## geikielite (MgTiO3) (R-3), Mn substituting for Mg, 1 in 8
PBEsol+DMFT results
max. long-lived d moment (PM state): 4.761 μB
largest unscreened (instantaneous) d-shell local moment: 4.787 μB